Calculated properties

[SCAN+rVV10] VTiTaO6 (P42nm, No. 102), neutral vanadium on the titanium site, 36 atoms per supercell: net spin magnetization integrated over the cell = 9 Bohr magnetons, largest atomic spin magnetic moment = 1.747 Bohr magnetons
[DFT (LDA)] GaAlTeS (P3m1, No. 156), bismuth on the tellurium site (BiTe), substituted fraction x = 1/9 (remark: doubtful): net spin magnetization integrated over the cell = 0.416 Bohr magnetons, largest atomic spin magnetic moment = 0.128 Bohr magnetons